Simulation summary

Crystal, Symmetry, System, Functional, Remark, Result
wurtzite GaN, "P6_3mc, #186", "B–P complex (B_Ga–P_N), charge 0, Cs symmetry, local vibrational mode: the 4th highest of 7, mostly of atoms other than the defect's B, in a phonon gap", r²SCAN, -, normalised kinetic energy distribution (KED) weight of the Ga atom contributing less to the mode out of 2 nearby 0.03
"layered hexagonal phase of GaN containing lithium at 8.33% and titanium at 16.7% of the cation sites, constrained to stay flat", -, "relaxed lattice parameters and positions (zero stress), one Ga36Ti8Li4N48 SQS, no configurational averaging", HSE06 on r2SCAN+rVV10 geometries, not checked against measurements, "VBM position with the wurtzite VBM as zero, anion-aligned -0.02 eV; CBM relative to wurtzite CBM (aligned at the anions) -0.03 eV"
Ni_Al substitutional defect at the coincidence-site interface of RuAl(110) and TiN(111) with Ti termination of TiN, -, "minimum-energy site, areal solute density 1/1.64 nm⁻², commensurate 13:21 surface cells, θ = 11.3°, ε(TiN) = 1.7%, -1.2%", r²SCAN, "an idealized interface, with no sites tried inside the TiN", shortest Ni-Ti distance from the solute 2.40 Å; shortest Ni-Ru distance from the solute 2.49 Å; shortest Ni-Al distance from the solute 2.86 Å; net Bader charge of the Ni solute -0.28 e; Voronoi polyhedral volume of the Ni solute atom 13.8 Å^3
"aqueous Zr(OH)3-OZr(OH)3 + H3PO4 reaction (Zr–O cleavage, ZrO2 cluster model)", -, "no extra explicit H2O, [etchant] = 1 M, pathway where the new group coordinates to the metal first", ωB97M-V/SMD//B3LYP-D4, "this method missed its lab check; includes the metal's uptake of water; the metal may hold too few waters; forms with a further bridge, which can be much lower, were left out", "ΔG of the reactant complex vs. separated reactants (25 °C) -17.9 kJ/mol; ΔG for forming the first intermediate, with the bond unbroken and a new non-water ligand on the metal, from the separate reactants at 25 °C -28.9 kJ/mol; G_rel of intermediate 2 after coordination of a new non-water ligand to the metal and before bond cleavage (25 °C, reference: separated reactants) -71.2 kJ/mol; Gibbs energy ΔG of transition state 3 (hydrogen transfer step) with respect to infinitely separated reactants at 25 °C -44.0 kJ/mol; Gibbs free energy at 25 °C of the 3rd intermediate (bond uncleaved, newly coordinated non-aqua ligand on the metal) minus that of the isolated reactants -48.7 kJ/mol; ΔG‡ of TS4 measured from the separated reactants (Zr–O bond-forming step, 25 °C) -41.7 kJ/mol"
homogeneous gas-phase protolytic reaction between MoO2F2 and H2O2 producing MoO2(OOH)F and HF, -, -, r2SCAN-D4//ωB97X-D3(BJ), the same calculation in ωB97M-V missed its lab check on activation energies, activation enthalpy at 298 K relative to the separated reactants on the singlet surface 7.6 kJ/mol
"Ge(100)-(2×1) with each dimer carrying OH on one atom and H on the other, OH always on the same side of the row", -, "reaction O-H* + Ti(NMe2)4 → O-Ti(NMe2)3* + HNMe2 (first ligand exchange), 1.28 nm² surface cell", rev-vdW-DF2//r2SCAN+rVV10, not checked against measurements, "binding energy before reaction (negative if bound) -0.90 eV; E(separated products) − E(separated reactants) -1.30 eV; reaction energy ΔE, separated reactants → adsorbed products (before desorption) -1.36 eV; E_des of the gaseous product 0.07 eV"
"(110) face of tungsten, initially clean, with 14.2 F per nm² added", -, "one impact of a neutral 25 eV Ar atom, polar angle 0°, aim 0.1 Å from highest W, trajectory clearing an F at 1.6 Å above the top by 1.27 Å and an F at 1.6 Å above the top by 1.48 Å, T_slab = 0 K", r²SCAN, "not checked against measurements; one trajectory, not a mean", E_final − E_initial (relaxed slab + outgoing species at rest vs. untouched slab + free projectile) 9.81 eV
amorphous InGaZnO_x (In/Ga/Zn molar ratio 1/3/6), -, "O atom (bonded to 1 Ga and 3 Zn; 2.73 Å from the defect) at an O vacancy holding one H (charge +1; as H on metal; the missing O was bonded to 1 Ga and 2 Zn; nearest metals Zn at 1.8 Å, Ga at 1.8 Å, Ga at 2.8 Å, Zn at 2.9 Å and Zn at 3.4 Å)", HSE06 on r2SCAN geometries, "such values missed their lab check; a learned potential made the glass; the sign means little, as η is near 1", ¹⁷O quadrupolar coupling constant C_Q 2.28 MHz
reaction TiCpCl2* → TiCpCl* + Cl* on Si-terminated TiSi(210) (axes b < c < a), -, -, harmonic transition-state theory on optB88-vdW//rev-vdW-DF2, the same calculation in rev-vdW-DF2 missed its lab check on barriers, "log10 kf(200 °C) in s⁻¹ 8.1; log10 kf(300 °C) in s⁻¹ 8.9; log10 kf(400 °C) in s⁻¹ 9.5; log10 of the reverse rate constant in s⁻¹ at 300 °C, per site at unit coverages 10.8"
Q³ α-cristobalite SiO2(101) surface (4.9 SiOH nm⁻²), -, "band of the antisymmetric C-H stretch of CH3 bonded to Si (6 modes per cell) at the reacting site before the step O-SiMe3* + InMe3 → O-InMe2* + SiMe4 (earlier: SiMe3(NMe2) binds at O-H and loses NMe2 as HNMe2), cell area 1.6 nm²", r2SCAN+rVV10, not checked against measurements, out-of-plane IR intensity per cell 16 km/mol
amorphous In-Zn-O with In:Zn = 5:1, -, "O atom (bonded to 4 In; 3.86 Å from the defect) at interstitial H (charge -1; as H on metal; nearest metals In at 1.7 Å, In at 1.8 Å, In at 2.7 Å, Zn at 3.4 Å and Zn at 3.6 Å)", LAK on r2SCAN geometries, such values missed their lab check; a learned potential made the glass; usually not the lowest form at this charge, ¹⁷O quadrupolar coupling constant C_Q 1.36 MHz
B replacing one Si atom near the interface of the Si4O5N2/Si(001) stack after H addition, -, "in the silicon, 1.1 Å away from interface 1", r²SCAN, one site in one model; includes a wider rearrangement of the stack; not checked against measurements, "binding energy of H relative to a free H atom (positive if bound), charge state +1 before and after binding 0.47 eV"
"GaAs(110) with OH on every surface Ga and H on every surface As, one per atom", -, "reaction O-H* + ZnEt2 → O-ZnEt* + C2H6 (first ligand exchange), 1.35 nm² surface cell", transition-state theory on ωB97M-V//r2SCAN+rVV10, r2SCAN+rVV10 missed its lab check on barriers, "log10[k(300 °C)/s⁻¹], starting from the adsorbed state 5.0; log10[k(400 °C)/s⁻¹], starting from the adsorbed state 6.0"
alpha-Al2O3, R-3c, "Mo on Al's site, net spin 1 μB at charge -2 and 0 μB at charge -3", HISS, this method missed its lab check, (-3/-2) level relative to the valence band maximum 8.77 eV; (-3/-2) level's depth below the conduction band minimum 0.67 eV
clean MgO(100) surface, -, "ordered monolayer of the sulfonic acid C12H26O3S (R-SO3H → RSO3* + H*, R = dodecyl, H* on a surface anion), surface density 4.55 molecules per nm², 2 in each cell", optB88-vdW on rev-vdW-DF2 geometries, this kind of calculation missed its lab check; such changes were mostly too negative, WF shift vs. uncoated substrate (flat-band vacuum-level step) 1.30 eV
rutile GeO2, "P4_2/mnm, #136", "As–H complex (As_Ge–H_i), charge +1, spin 1/2, about C1 symmetry, nucleus: Ge with 6 O at 1.85 to 1.91 Å, 3.41 Å from the atom with the most spin", DD-PBE0 on HSE06 geometries, this charge is never the stable one; the isotropic part lacks core polarization, isotropic ⁷³Ge hyperfine constant -15.3 MHz; uniaxial part (A∥ − A_iso)/2 of the Ge-73 hyperfine tensor -0.38 MHz
amorphous InGaZnO4 surface at a coverage of 6.9 OH per nm², -, "surface O atom (bonded to H and Ga, and to W of the adsorbate; donating an H bond to O; 1.4 Å below the adsorbate-free surface's top heavy atom) beside the adsorbed product of the step O-W(NtBu)2(NMe2)* + H2O → O-W(NtBu)2(OH)* + HNMe2 (earlier: W(NtBu)2(NMe2)2 binds at O-H and loses NMe2 as HNMe2), surface concentration Γ = 0.86 nm⁻²", HSE06 ΔSCF on r2SCAN+rVV10 geometries, "its lab check passed, but had no case like this; one small patch, and a learned potential made the glass; the surface is metastable, as it has a lower form; the product may have lower forms", "EB(O 1s) (adsorbate-free surface E_vac = 0, calibrated to one experimental line) 535.89 eV; O 1s binding energy shift relative to the substrate peak 1.35 eV"
monoclinic HfO2, "P2_1/c, #14", "Be atom occupying a Hf lattice site, charge 0, atom: Hf with 7 O at 2.03 to 2.27 Å and 1 Be at 2.78 Å, 2.8 Å from the defect", r²SCAN, "metastable, as the same atoms form a lower defect", net Bader charge on Hf in the ground state 2.64 e; Δq_Bader(Hf) relative to the pristine bulk -0.01 e
reaction Ru(cod)(CO)3* → Ru(cyclo[CCH2CH2CHCHCH2CH2CH])(CO)3* + H* on Ru(0001) precovered with 10.1 H per nm², -, "1.59 nm² cell, cod: 1,5-cyclooctadiene", r2SCAN+rVV10//rev-vdW-DF2, "the same calculation in rev-vdW-DF2 missed its lab check on clean surfaces' barriers; a bond is so stretched that an adsorbate may be little more than its pieces; a ligand is bound by another atom than usual; the barrier may be far too high, as the path may not begin at the reactant's lowest pose; the search may have missed a lower arrangement of the layer; only an estimate, as no saddle converged", activation energy from the adsorbed reactant 0.41 eV
gaseous SnCl2(NH2), -, name: amidodichlorotin, binary-encounter-Bethe (BEB) theory on G0W0 levels//ωB97X-D3(BJ), not checked against measurements, total electron-impact ionization cross section at 10 eV 0.0895 Å²; total electron-impact ionization cross section at 12 eV 0.485 Å²; total electron-impact ionization cross section at 15 eV 2.52 Å²; total electron-impact ionization cross section at 20 eV 5.89 Å²; total electron-impact ionization cross section at 30 eV 10.2 Å²; total electron-impact ionization cross section at 50 eV 13.3 Å²
gas-phase addition reaction of WOF4 with HBr giving W(OH)BrF4, -, -, CCSD(T)//ωB97X-D3(BJ), not checked against measurements, ΔrH(298 K) 23.3 kJ/mol
AlH(CH3)Cl on Al/Cu-terminated θ-CuAl2(101), -, -, detailed balance with unit sticking on optB88-vdW//rev-vdW-DF2, the same calculation in rev-vdW-DF2 missed its lab check on binding energies, log10 of the rate constant for desorption in s⁻¹ at 200 °C 2.7; log10 of the rate constant for desorption in s⁻¹ at 300 °C 5.2; log10 of the rate constant for desorption in s⁻¹ at 400 °C 7.0
diamond (C), -, "Mg–O complex (Mg_C–O_C), charge 0, spin 1, about Cs symmetry, nucleus: Mg with 1 O at 1.73 Å and 10 C at 1.83 to 2.59 Å, part of the defect, 2.43 Å from the atom with the most spin", HSE06, the ground state is unsure; the isotropic part lacks core polarization, magnesium-25 hyperfine interaction along the principal axis of weakest coupling 0.32 MHz; principal value of A(²⁵Mg) with the second-largest magnitude 7.10 MHz; magnesium-25 hyperfine interaction along the principal axis of strongest coupling 7.95 MHz
F on O's site in amorphous In-Ga-Zn oxide (In:Ga:Zn = 10:1:1), -, "at an O site originally bonded to Zn at 2.03 Å, In at 2.13 Å, In at 2.16 Å, In at 2.37 Å", HSE06 (relaxed in HSE06), a learned potential made the glass; not checked against measurements; one site in one model; includes a lasting rearrangement of the glass, "Fermi level, counted upwards from the conduction band minimum, at which the ion takes two electrons and parts into a neutral O vacancy and a distant ion (charge +1) 0.61 eV"